[LDA] AlNbO4 (P2/c), (001) surface, 12.2 Å film: VBM depth below vacuum = 7.02 eV
[r2SCAN+D3(BJ)] Sc5C(11-20) (R-3m, #166), 8.1 Å thick: work function = 3.10 eV